{"compound": "YWB4", "space_group": "Pbam", "system": "(100) surface, ending in B (out of YWB) over B, YW (out of YWB), B, B, B, B, YWB, B, B, YWB and B", "method": "DFT (r2SCAN)", "surface energy γ [J m⁻²]": 2.79}